Simulation summary

Calculations on Gd5In in P4/mmm with r2SCAN (remark: doubtful: it relaxed to a cell whose proportions differ from the given one's by over 8%; without LO-TO splitting) yield a highest phonon wavenumber at q = 0 (without LO–TO splitting) of 127 cm-1.
Calculations on the Li-Lu-Pd-Sn compound LiLuPdSn in F4̄3m, No. 216 with MACE-MPA-0 (machine-learned potential) (remark: without LO-TO splitting) yield a highest phonon wavenumber at q = 0 (without LO–TO splitting) of 381 cm-1.